Compound, Space group, Case, Method, Volume [Å³/atom]
ordered Zr0.75Hf0.25O2, No. 25, -, DFT-PBEsol, 11
Al2Ga2InP5, No. 44, -3.6% (010) biaxial strain, GFN1-xTB (tight binding), 22